First-principles data

According to DFT-PBEsol, the (001) face of cristobalite-type germanium dioxide (P4₁2₁2) (thickness t = 9.0 Å) has an ionization potential of 8.07 eV.